Relaxed structures from a DFT study of these cases:
- an O vacancy with added F near the interface of Al2O3 on 4H-SiC(0001)
- an O vacancy near the interface of Al2O3 on 4H-SiC(0001)

They can include metastable forms and reference structures, such as a clean host or a free molecule. Learned potentials proposed many of the starting structures, and made any amorphous part.

A periodic cell (Al50C75FH4O81Si75, charge -1), relaxed in r2SCAN:
286
Lattice="11.0974 0 0 -0.4268 11.0892 0 0.2194 0.2714 24.2736" pbc="T T T"
C 0.057 0.026 0.127
C 8.171 0.783 0.118
C 10.32 3.06 0.201
C 7.31 3.74 0.226
C 4.29 4.449 0.204
C 6.482 6.652 0.226
C 0.426 8.195 0.188
C 5.579 9.622 0.188
C 5.174 1.513 0.327
C 3.419 7.513 0.268
C 8.651 8.884 0.256
C 2.594 10.474 0.301
C 2.237 2.342 0.386
C 1.286 5.222 0.367
C 9.455 5.965 0.422
Si 6.484 0.257 0.803
Si 0.464 1.796 0.774
Si 8.602 2.505 0.779
Si 4.737 6.192 0.769
Si 1.687 7.008 0.844
Si 6.88 8.392 0.803
Si 0.867 9.882 0.845
Si 9.009 10.663 0.803
Si 5.606 3.269 0.852
Si 7.728 5.443 0.899
Si 3.918 9.202 0.904
Si 3.494 1.067 1.002
Si 2.639 4.056 1.008
Si 10.699 4.722 1.032
Si 9.909 7.686 0.973
C 6.466 0.288 2.728
C 0.488 1.767 2.714
C 8.597 2.509 2.719
C 4.73 6.223 2.713
C 6.895 8.427 2.724
C 9.023 10.649 2.724
C 3.475 1.05 2.841
C 5.6 3.262 2.76
C 7.728 5.463 2.79
C 1.744 6.957 2.764
C 9.878 7.692 2.836
C 3.886 9.194 2.781
C 0.906 9.915 2.754
C 2.615 4.019 2.853
C 10.712 4.723 2.869
Si 1.75 0.542 3.398
Si 9.87 1.284 3.363
Si 6.89 2.018 3.363
Si 3.909 2.783 3.438
Si 0.903 3.486 3.428
Si 8.992 4.223 3.423
Si 6.014 4.991 3.388
Si 3.039 5.754 3.414
Si 0.056 6.463 3.448
Si 8.157 7.195 3.404
Si 5.178 7.941 3.366
Si 2.178 8.682 3.398
Si 10.296 9.428 3.4
Si 7.317 10.152 3.365
Si 4.343 10.9 3.416
C 1.755 0.546 5.295
C 9.87 1.29 5.277
C 6.88 2.023 5.275
C 3.9 2.772 5.322
C 0.906 3.492 5.316
C 9.003 4.237 5.314
C 6.017 4.992 5.29
C 3.04 5.737 5.31
C 0.055 6.461 5.33
C 8.155 7.203 5.3
C 5.173 7.943 5.278
C 2.183 8.68 5.299
C 10.296 9.43 5.296
C 7.311 10.156 5.274
C 4.325 10.898 5.305
Si 6.46 0.297 5.913
Si 3.465 1.04 5.923
Si 0.477 1.771 5.927
Si 8.58 2.512 5.919
Si 5.611 3.265 5.92
Si 2.614 4.004 5.932
Si 10.718 4.73 5.935
Si 7.727 5.479 5.924
Si 4.746 6.224 5.927
Si 1.76 6.958 5.943
Si 9.865 7.702 5.924
Si 6.877 8.436 5.917
Si 3.894 9.172 5.924
Si 0.905 9.911 5.925
Si 9.013 10.657 5.911
C 6.447 0.296 7.801
C 3.462 1.043 7.809
C 0.481 1.773 7.814
C 8.574 2.515 7.811
C 5.613 3.269 7.81
C 2.614 4.002 7.823
C 10.719 4.732 7.822
C 7.736 5.485 7.809
C 4.747 6.224 7.819
C 1.759 6.95 7.83
C 9.865 7.705 7.805
C 6.872 8.437 7.809
C 3.887 9.174 7.823
C 0.908 9.904 7.814
C 9.009 10.659 7.802
Si 8.143 0.788 8.442
Si 5.175 1.54 8.425
Si 2.189 2.276 8.448
Si 10.285 2.999 8.433
Si 4.326 4.496 8.444
Si 9.442 5.985 8.447
Si 8.579 8.932 8.442
Si 10.723 11.132 8.438
Si 7.316 3.774 8.459
Si 1.329 5.225 8.463
Si 6.459 6.71 8.458
Si 3.463 7.449 8.463
Si 0.474 8.178 8.454
Si 5.596 9.663 8.462
Si 2.607 10.413 8.456
C 8.121 0.783 10.341
C 5.171 1.555 10.295
C 10.272 2.985 10.31
C 4.326 4.49 10.342
C 9.458 6 10.321
C 6.463 6.708 10.342
C 0.481 8.165 10.348
C 8.575 8.94 10.322
C 10.726 11.119 10.326
C 2.192 2.284 10.361
C 7.326 3.794 10.379
C 1.325 5.209 10.373
C 3.451 7.445 10.364
C 5.583 9.66 10.37
C 2.603 10.426 10.364
Si 0.47 1.765 10.914
Si 8.564 2.502 10.908
Si 5.622 3.268 10.925
Si 10.686 4.72 10.948
Si 8.999 10.656 10.924
Si 6.402 0.303 10.979
Si 3.481 1.071 10.963
Si 2.62 4.007 10.956
Si 7.783 5.547 11.038
Si 4.764 6.223 10.956
Si 1.745 6.924 10.985
Si 9.858 7.723 10.97
Si 6.874 8.427 11.004
Si 3.873 9.169 10.965
Si 0.9 9.881 10.966
H 0.479 1.733 12.394
H 4.739 6.195 12.446
O 10.577 4.619 12.53
O 6.174 0.385 12.607
O 3.616 1.172 12.64
O 8.475 2.429 12.574
O 5.614 3.197 12.598
O 2.766 4.022 12.638
O 9.758 7.896 12.621
O 6.918 8.305 12.601
O 3.748 9.267 12.614
O 0.865 9.675 12.611
O 9.09 10.739 12.56
O 7.982 5.725 12.66
O 1.809 6.883 12.652
Al 4.238 10.842 13.485
Al 4.023 2.922 13.553
Al 8.107 7.42 13.567
Al 6.906 2.334 13.748
Al 9.378 4.08 13.698
Al 2.004 8.514 13.704
Al 10.152 9.441 13.716
Al 9.559 1.052 13.789
Al 2.501 5.407 13.968
O 10.32 2.612 14.256
O 10.432 11.115 14.487
O 7.94 1.007 14.598
O 5.108 1.932 14.631
O 7.727 3.758 14.572
O 8.719 8.86 14.632
O 2.703 10.137 14.608
O 3.915 4.401 14.731
O 2.853 7.088 14.753
O 0.485 8.879 14.852
O 1.993 1.619 15.014
O 1.235 4.514 15.01
O 9.735 5.282 15.003
O 5.171 10.389 15.045
Al 1.034 10.994 14.982
Al 0.673 2.742 15.248
O 7.554 6.819 15.221
Al 7.885 5.141 15.704
Al 6.657 11.129 15.754
Al 0.083 5.497 15.987
Al 3.867 9.57 16.025
Al 8.113 8.347 16.236
Al 4.721 1.405 16.258
Al 4.443 4.482 16.406
Al 2.804 7.174 16.521
O 0.944 6.898 16.606
O 6.228 4.465 16.707
Al 0.354 8.613 16.704
O 10.899 2.312 16.832
O 7.256 9.891 16.822
O 0.52 10.723 16.805
O 6.391 1.36 16.865
O 4.513 7.999 16.856
O 2.293 8.913 16.863
O 3.572 11.063 16.965
O 4.21 2.861 17.186
O 8.879 5.09 17.247
O 9.673 8.47 17.184
O 3.21 5.534 17.278
O 0.303 4.699 17.608
Al 10.918 0.759 17.725
Al 6.698 2.981 17.662
O 7.262 7.382 17.725
Al 9.93 3.623 17.816
Al 2.023 10.529 17.794
F 2.35 1.278 18.072
O 8.341 2.789 18.113
Al 5.646 7.864 18.242
O 9.286 0.341 18.251
Al 1.812 5.148 18.431
Al 8.505 6.333 18.395
Al 7.309 10.449 18.621
Al 3.516 2.366 18.734
O 0.532 8.893 18.653
O 5.619 9.566 18.891
Al 9.89 8.744 19.058
O 2.274 3.529 19.197
O 5.956 3.479 19.346
O 2.664 10.081 19.328
O 0.419 0.772 19.399
O 10.303 2.973 19.435
O 9.794 6.994 19.382
O 4.606 1.206 19.535
Al 8.958 1.674 19.476
O 5.33 6.503 19.542
O 8.199 9.234 19.577
O 7.239 0.905 19.677
O 1.72 6.43 19.689
Al 4.33 10.482 19.67
O 8.029 5.375 19.786
Al 1.796 8.445 19.834
Al 6.356 5.101 19.983
Al 0.847 2.662 20.073
Al 5.966 2.031 20.483
O 3.413 8.215 20.566
O 10.177 9.541 20.926
Al 9.428 6.191 20.952
Al 4.397 6.947 21.076
Al 11.239 0.237 21.164
O 9.598 1.127 21.186
O 1.637 1.5 21.247
O 0.702 4.137 21.183
Al 1.472 5.786 21.416
Al 8.474 9.137 21.392
O 4.508 10.367 21.45
O 1.38 9.136 21.494
O 4.508 2.618 21.628
O 3.431 5.512 21.622
O 8.233 7.324 21.629
O 11.013 6.857 21.718
O 7.246 2.368 21.817
O 6.383 5.13 21.829
O 5.718 7.902 21.878
O 9.248 4.674 22.043
Al 3.017 9.392 22.048
O 7.271 10.346 21.969
Al 3.1 1.511 22.169
Al 8.296 0.926 22.371
Al 7.653 3.964 22.537
Al -0.052 8.645 22.488
Al 5.748 9.62 22.49
Al 4.006 4.126 22.628
Al 6.864 6.783 22.566
Al 10.866 4.158 22.703
O -0.159 11.047 22.974
O 3.512 8.077 23.113
O 9.26 8.986 23.119
O 2.782 11.001 23.07
O 2.724 2.876 23.225
O 1.221 5.242 23.22
H 5.375 1.785 23.507
H 9.737 6.293 23.609

A periodic cell (Al50C75FH4O81Si75, charge -1), relaxed in HSE06:
286
Lattice="11.0974 0 0 -0.4268 11.0892 0 0.2194 0.2714 24.2736" pbc="T T T"
C 8.169 0.787 0.13
C 10.323 3.078 0.21
C 7.308 3.736 0.22
C 4.279 4.428 0.169
C 6.491 6.643 0.239
C 0.436 8.208 0.226
C 5.59 9.61 0.223
C 0.056 0.053 0.284
C 5.169 1.505 0.33
C 3.429 7.522 0.289
C 8.671 8.894 0.266
C 2.593 10.466 0.337
C 2.223 2.322 0.36
C 1.291 5.231 0.373
C 9.461 5.97 0.436
Si 6.479 0.253 0.817
Si 0.462 1.823 0.842
Si 8.603 2.512 0.787
Si 5.6 3.26 0.843
Si 4.734 6.184 0.761
Si 6.894 8.386 0.818
Si 7.731 5.437 0.91
Si 1.702 7.014 0.87
Si 3.919 9.202 0.936
Si 0.88 9.885 0.922
Si 8.995 10.666 0.859
Si 3.488 1.062 1.006
Si 2.635 4.043 0.991
Si 9.916 7.692 0.994
Si 10.707 4.73 1.054
C 6.464 0.289 2.738
C 8.598 2.513 2.725
C 4.732 6.216 2.709
C 6.903 8.424 2.734
C 3.471 1.055 2.849
C 0.487 1.785 2.756
C 5.599 3.262 2.754
C 2.614 4.015 2.844
C 7.731 5.46 2.797
C 1.748 6.959 2.782
C 3.89 9.195 2.808
C 0.909 9.913 2.806
C 9.014 10.654 2.761
C 10.715 4.73 2.886
C 9.879 7.695 2.853
Si 1.752 0.55 3.421
Si 9.866 1.291 3.385
Si 6.889 2.021 3.364
Si 3.909 2.784 3.438
Si 0.907 3.495 3.448
Si 8.994 4.223 3.432
Si 6.013 4.988 3.386
Si 3.043 5.75 3.412
Si 8.159 7.192 3.413
Si 5.181 7.937 3.369
Si 2.185 8.681 3.424
Si 10.293 9.43 3.426
Si 7.31 10.152 3.383
Si 4.34 10.904 3.425
Si 0.059 6.469 3.462
C 1.754 0.551 5.31
C 9.867 1.295 5.29
C 6.879 2.026 5.275
C 3.899 2.775 5.321
C 0.908 3.5 5.329
C 9.004 4.238 5.318
C 6.017 4.991 5.287
C 3.041 5.735 5.308
C 0.055 6.464 5.338
C 8.155 7.202 5.304
C 5.174 7.94 5.278
C 2.184 8.679 5.315
C 10.292 9.431 5.312
C 7.305 10.156 5.283
C 4.323 10.902 5.31
Si 6.457 0.301 5.914
Si 3.465 1.045 5.925
Si 0.475 1.777 5.934
Si 8.577 2.516 5.923
Si 5.611 3.266 5.918
Si 2.616 4.007 5.935
Si 10.717 4.734 5.94
Si 7.725 5.479 5.923
Si 4.747 6.223 5.924
Si 1.761 6.957 5.945
Si 9.862 7.703 5.928
Si 6.875 8.434 5.918
Si 3.896 9.173 5.924
Si 0.904 9.912 5.931
Si 9.008 10.659 5.918
C 6.445 0.299 7.798
C 3.462 1.046 7.807
C 0.478 1.777 7.818
C 8.569 2.519 7.812
C 5.611 3.271 7.805
C 2.613 4.003 7.821
C 10.716 4.735 7.823
C 7.733 5.486 7.804
C 4.746 6.224 7.813
C 1.758 6.949 7.827
C 9.862 7.707 7.803
C 6.87 8.437 7.804
C 3.888 9.175 7.817
C 0.907 9.905 7.814
C 9.004 10.662 7.802
Si 8.138 0.792 8.437
Si 5.175 1.542 8.42
Si 2.189 2.277 8.444
Si 10.28 3.003 8.433
Si 4.325 4.497 8.438
Si 9.437 5.987 8.441
Si 0.471 8.177 8.446
Si 8.575 8.934 8.434
Si 2.609 10.414 8.448
Si 10.72 11.134 8.432
Si 7.31 3.779 8.456
Si 1.327 5.224 8.459
Si 6.457 6.711 8.451
Si 3.463 7.45 8.452
Si 5.596 9.665 8.454
C 8.113 0.788 10.33
C 5.172 1.557 10.288
C 10.265 2.989 10.31
C 4.324 4.491 10.331
C 9.451 6.005 10.311
C 6.46 6.708 10.333
C 3.451 7.446 10.345
C 0.476 8.164 10.334
C 8.567 8.943 10.309
C 2.605 10.427 10.348
C 10.723 11.12 10.313
C 2.193 2.284 10.351
C 7.317 3.803 10.371
C 1.321 5.207 10.363
C 5.583 9.66 10.353
Si 3.485 1.069 10.949
Si 0.468 1.766 10.894
Si 8.549 2.508 10.897
Si 5.616 3.269 10.921
Si 2.621 4.008 10.944
Si 10.679 4.728 10.938
Si 4.758 6.224 10.938
Si 3.876 9.17 10.946
Si 0.902 9.881 10.94
Si 8.992 10.662 10.902
Si 6.398 0.3 10.97
Si 7.78 5.551 11.032
Si 1.746 6.925 10.96
Si 9.849 7.729 10.954
Si 6.869 8.427 10.989
H 0.487 1.727 12.369
H 4.73 6.198 12.427
O 10.556 4.655 12.518
O 9.061 10.744 12.534
O 6.17 0.355 12.595
O 3.63 1.163 12.62
O 8.433 2.449 12.558
O 5.599 3.197 12.59
O 2.772 4.026 12.622
O 1.82 6.88 12.618
O 9.731 7.909 12.603
O 6.903 8.296 12.585
O 3.769 9.259 12.589
O 0.875 9.675 12.575
O 7.987 5.728 12.656
Al 4.243 10.825 13.46
Al 3.996 2.902 13.558
Al 8.102 7.445 13.553
Al 9.555 1.05 13.749
Al 9.349 4.1 13.668
Al 1.974 8.491 13.672
Al 10.158 9.444 13.679
Al 6.893 2.371 13.752
Al 2.545 5.426 13.931
O 10.314 2.62 14.153
O 10.497 11.134 14.371
O 2.692 10.163 14.534
O 7.944 1.033 14.594
O 5.127 1.958 14.627
O 7.728 3.786 14.577
O 8.686 8.926 14.608
O 3.919 4.397 14.726
O 2.867 7.081 14.707
O 0.432 8.738 14.742
O 2.036 1.73 14.835
O 1.25 4.571 14.949
Al 1.106 11.107 14.857
Al 0.698 2.826 15.063
O 9.758 5.22 15.051
O 5.151 10.436 15.094
O 7.627 6.837 15.232
Al 7.938 5.153 15.724
Al 6.654 11.192 15.771
Al 0.127 5.506 15.979
Al 3.802 9.636 16.027
Al 4.71 1.431 16.248
Al 8.14 8.414 16.224
Al 4.421 4.414 16.418
Al 2.826 7.187 16.467
O 0.959 6.902 16.62
Al 0.361 8.629 16.566
O 0.578 10.721 16.586
O 10.999 2.41 16.658
O 6.211 4.385 16.739
O 2.257 8.9 16.699
O 4.498 8.041 16.836
O 6.374 1.403 16.864
O 7.361 10.044 16.893
O 3.411 11.162 16.909
O 4.008 2.809 17.145
O 9.703 8.487 17.145
O 8.874 5.107 17.312
O 3.236 5.558 17.254
Al 0.265 0.96 17.59
O 0.332 4.732 17.632
Al 6.832 2.955 17.687
Al 10.018 3.6 17.74
O 7.274 7.481 17.71
Al 1.927 10.423 17.799
O 8.519 2.636 18.019
Al 5.608 7.84 18.224
O 1.869 1.047 18.435
Al 1.866 5.198 18.41
Al 8.634 6.521 18.36
Al 3.268 2.12 18.61
O 0.597 9.116 18.613
O 9.68 11.273 18.563
Al 7.124 10.336 18.695
O 5.57 9.517 18.924
Al 9.922 9.105 18.986
O 2.897 9.719 19.036
O 10.564 2.702 19.247
O 2.324 3.567 19.202
O 4.692 1.205 19.354
Al 9.131 1.498 19.387
O 6.181 3.496 19.35
O 9.832 7.267 19.414
O 7.399 0.844 19.531
O 5.36 6.49 19.526
O 8.215 9.333 19.609
O 1.718 6.484 19.664
Al 4.272 10.483 19.736
O 8.143 5.538 19.758
Al 1.843 8.428 19.809
Al 6.484 5.15 19.946
Al 0.917 2.968 20.148
Al 5.883 2.084 20.439
O 3.392 8.155 20.688
F 2.608 11.262 20.838
Al 9.446 6.316 20.921
O 10.202 9.749 20.986
Al 4.433 6.909 21.087
O 9.537 1.202 21.217
O 1.227 1.625 21.221
O 0.608 4.351 21.155
Al 1.499 5.913 21.438
Al 8.521 9.192 21.413
Al 11.07 0.352 21.517
O 4.39 2.59 21.538
O 1.382 9.061 21.499
O 4.623 10.286 21.477
O 3.412 5.497 21.621
O 8.268 7.404 21.681
O 7.155 2.344 21.804
O 6.453 5.145 21.781
O 11.005 6.896 21.761
O 5.737 7.837 21.907
O 9.22 4.72 22.031
O 7.281 10.339 22.006
Al 2.913 1.388 22.062
Al 3.024 9.431 22.059
Al 8.198 0.941 22.383
Al 7.644 3.953 22.521
Al -0.006 8.623 22.529
Al 5.774 9.546 22.538
Al 3.93 4.05 22.593
Al 6.914 6.764 22.581
Al 10.827 4.278 22.733
O 9.327 9.073 23.145
O 2.66 2.777 23.19
O 1.234 5.279 23.233
O 3.544 8.136 23.171
O 2.768 10.966 23.157
O -0.081 11.178 23.155
H 5.336 1.761 23.51
H 9.732 6.31 23.622

A periodic cell (Al50C75FH4O81Si75, charge -1), relaxed in HSE06:
286
Lattice="11.0974 0 0 -0.4268 11.0892 0 0.2194 0.2714 24.2736" pbc="T T T"
C 8.163 0.78 0.124
C 0.038 0.048 0.189
C 10.31 3.064 0.213
C 7.298 3.736 0.231
C 4.275 4.435 0.202
C 6.468 6.646 0.245
C 0.41 8.189 0.197
C 5.57 9.618 0.194
C 5.164 1.509 0.332
C 3.41 7.511 0.27
C 8.637 8.882 0.288
C 2.576 10.472 0.276
C 2.216 2.331 0.367
C 1.276 5.213 0.358
C 9.443 5.962 0.433
Si 6.474 0.254 0.81
Si 0.45 1.806 0.82
Si 8.592 2.503 0.79
Si 4.722 6.186 0.777
Si 1.68 7.001 0.85
Si 6.869 8.389 0.823
Si 8.991 10.66 0.838
Si 5.595 3.261 0.861
Si 7.716 5.438 0.913
Si 3.903 9.202 0.904
Si 0.854 9.882 0.853
Si 3.478 1.062 0.992
Si 2.625 4.044 1.005
Si 10.691 4.722 1.044
Si 9.894 7.685 0.993
C 6.458 0.287 2.732
C 0.48 1.776 2.74
C 8.59 2.509 2.725
C 4.721 6.219 2.716
C 6.884 8.427 2.736
C 9.012 10.652 2.746
C 3.463 1.048 2.835
C 5.592 3.26 2.764
C 7.721 5.461 2.798
C 1.737 6.954 2.766
C 3.876 9.196 2.781
C 0.899 9.914 2.758
C 2.606 4.014 2.851
C 10.707 4.725 2.879
C 9.871 7.69 2.851
Si 1.743 0.543 3.405
Si 9.862 1.287 3.379
Si 6.883 2.018 3.368
Si 3.901 2.779 3.438
Si 0.898 3.489 3.442
Si 8.986 4.222 3.43
Si 6.005 4.989 3.393
Si 3.032 5.75 3.415
Si 8.148 7.195 3.412
Si 5.168 7.94 3.369
Si 2.171 8.681 3.4
Si 10.289 9.429 3.41
Si 7.307 10.152 3.377
Si 4.334 10.9 3.416
Si 0.051 6.464 3.457
C 1.752 0.547 5.298
C 9.866 1.294 5.285
C 6.876 2.024 5.276
C 3.895 2.771 5.32
C 0.904 3.496 5.324
C 9 4.238 5.316
C 6.012 4.993 5.291
C 3.036 5.736 5.308
C 0.052 6.462 5.334
C 8.151 7.205 5.302
C 5.166 7.944 5.278
C 2.179 8.68 5.299
C 10.293 9.432 5.301
C 7.305 10.157 5.279
C 4.32 10.9 5.303
Si 6.455 0.299 5.914
Si 3.462 1.042 5.924
Si 0.475 1.774 5.932
Si 8.576 2.514 5.922
Si 5.607 3.265 5.919
Si 2.612 4.005 5.934
Si 10.715 4.733 5.939
Si 7.723 5.481 5.922
Si 4.742 6.226 5.926
Si 1.758 6.959 5.943
Si 9.862 7.704 5.924
Si 6.872 8.438 5.918
Si 3.889 9.174 5.924
Si 0.903 9.912 5.928
Si 9.008 10.659 5.915
C 6.446 0.298 7.799
C 3.463 1.046 7.808
C 0.482 1.776 7.816
C 8.573 2.518 7.81
C 5.612 3.272 7.805
C 2.615 4.005 7.82
C 10.72 4.736 7.821
C 7.736 5.489 7.801
C 4.746 6.228 7.815
C 1.76 6.952 7.826
C 9.866 7.71 7.8
C 6.871 8.441 7.804
C 3.886 9.179 7.82
C 0.91 9.907 7.813
C 9.008 10.662 7.8
Si 8.141 0.791 8.44
Si 5.176 1.543 8.423
Si 2.193 2.28 8.449
Si 10.285 3.002 8.431
Si 4.328 4.499 8.438
Si 9.441 5.989 8.438
Si 0.475 8.18 8.45
Si 8.578 8.936 8.436
Si 10.724 11.133 8.435
Si 7.317 3.78 8.451
Si 1.332 5.228 8.461
Si 6.46 6.714 8.451
Si 3.463 7.454 8.46
Si 5.595 9.665 8.46
Si 2.609 10.418 8.458
C 8.119 0.787 10.334
C 5.178 1.56 10.293
C 10.274 2.989 10.307
C 4.332 4.496 10.33
C 9.461 6.008 10.306
C 6.468 6.713 10.331
C 0.486 8.167 10.339
C 8.576 8.945 10.312
C 10.731 11.121 10.316
C 2.2 2.291 10.359
C 7.331 3.806 10.361
C 1.332 5.214 10.366
C 3.455 7.452 10.357
C 5.585 9.66 10.362
C 2.608 10.436 10.366
Si 0.476 1.767 10.902
Si 8.56 2.509 10.896
Si 5.633 3.277 10.908
Si 10.69 4.729 10.931
Si 4.768 6.229 10.941
Si 9.001 10.663 10.91
Si 6.401 0.3 10.979
Si 3.492 1.083 10.97
Si 2.63 4.014 10.953
Si 7.789 5.555 11.026
Si 1.752 6.929 10.982
Si 9.862 7.73 10.957
Si 6.879 8.43 10.994
Si 3.877 9.176 10.963
Si 0.905 9.881 10.961
H 0.498 1.724 12.375
H 4.75 6.202 12.429
O 10.581 4.659 12.51
O 9.087 10.745 12.54
O 6.161 0.349 12.601
O 3.644 1.198 12.645
O 8.452 2.449 12.553
O 5.641 3.221 12.576
O 2.797 4.041 12.632
O 7.991 5.74 12.644
O 1.83 6.89 12.643
O 9.763 7.903 12.605
O 6.925 8.304 12.59
O 3.75 9.277 12.612
O 0.873 9.661 12.599
Al 4.074 2.966 13.546
Al 4.226 10.851 13.483
Al 8.124 7.43 13.551
Al 9.409 4.088 13.679
Al 2.019 8.524 13.704
Al 10.18 9.437 13.705
Al 9.576 1.042 13.766
Al 6.931 2.381 13.753
Al 2.536 5.429 13.966
O 10.353 2.607 14.144
O 10.446 11.105 14.447
O 7.961 1.033 14.583
O 5.184 2.027 14.636
O 7.775 3.783 14.569
O 8.738 8.864 14.617
O 2.719 10.153 14.611
O 3.952 4.436 14.725
O 2.874 7.108 14.737
O 0.505 8.873 14.846
O 1.982 1.606 14.982
O 1.271 4.521 14.998
O 9.795 5.252 15.02
Al 1.02 10.991 15.014
O 5.135 10.541 15.13
Al 0.688 2.749 15.155
O 7.613 6.817 15.221
Al 7.966 5.149 15.7
Al 6.707 11.181 15.77
Al 0.142 5.488 16.007
Al 3.826 9.66 16.08
Al 4.803 1.421 16.24
Al 8.156 8.355 16.226
Al 4.474 4.455 16.411
Al 2.844 7.218 16.499
O 0.993 6.898 16.615
O 10.869 2.372 16.683
O 6.265 4.433 16.744
Al 0.386 8.634 16.714
O 7.308 9.92 16.81
O 0.475 10.686 16.803
O 6.471 1.421 16.895
O 4.529 8.071 16.853
O 2.303 8.952 16.866
O 3.511 11.179 17.009
O 4.149 2.834 17.138
O 9.695 8.415 17.192
O 8.935 5.078 17.257
O 3.273 5.578 17.261
Al 6.806 3.012 17.738
O 0.364 4.704 17.67
O 7.283 7.399 17.72
Al 11.15 0.974 17.834
Al 10.037 3.581 17.773
Al 1.964 10.63 17.845
O 9.406 0.386 18.226
Al 5.667 7.891 18.229
O 1.92 1.278 18.28
O 8.455 2.884 18.315
Al 1.904 5.203 18.425
Al 8.549 6.359 18.374
Al 3.346 2.218 18.587
Al 7.384 10.461 18.596
O 0.562 8.817 18.655
O 5.661 9.583 18.888
Al 9.932 8.749 19.058
O 10.693 2.497 19.191
O 2.433 3.634 19.239
O 2.693 10.042 19.314
O 6.032 3.488 19.371
O 9.803 7.008 19.412
O 4.577 1.213 19.498
Al 8.995 1.592 19.47
O 5.348 6.512 19.54
F -0.113 11.113 19.529
O 7.262 0.897 19.644
O 8.271 9.282 19.594
O 1.751 6.439 19.716
Al 4.347 10.488 19.653
O 8.048 5.416 19.779
Al 1.828 8.44 19.829
Al 6.381 5.117 19.98
Al 1.074 2.813 20.096
Al 5.937 2.032 20.453
O 3.43 8.203 20.588
Al 9.396 6.19 20.952
O 1.606 1.442 21.116
Al 4.411 6.927 21.071
O 10.18 9.453 21.07
O 9.608 1.109 21.172
O 0.648 4.165 21.161
Al 10.771 11.25 21.311
Al 1.484 5.797 21.423
Al 8.47 9.116 21.427
O 4.508 10.365 21.445
O 1.384 9.083 21.516
O 4.481 2.583 21.641
O 3.429 5.501 21.638
O 10.997 6.792 21.746
O 8.23 7.32 21.669
O 7.231 2.346 21.814
O 6.391 5.13 21.826
O 5.718 7.89 21.89
O 9.228 4.646 22.026
Al 3.027 9.367 22.042
O 7.268 10.337 21.974
Al 3.062 1.476 22.13
Al 8.282 0.92 22.37
Al 7.63 3.944 22.54
Al -0.057 8.529 22.495
Al 5.74 9.612 22.494
Al 3.984 4.092 22.629
Al 6.853 6.771 22.59
Al 10.841 4.188 22.721
O -0.162 11.228 23.046
O 3.522 8.08 23.136
O 2.759 10.984 23.059
O 2.667 2.831 23.205
O 1.226 5.223 23.222
O 9.253 8.999 23.179
H 5.365 1.784 23.512
H 9.719 6.287 23.619
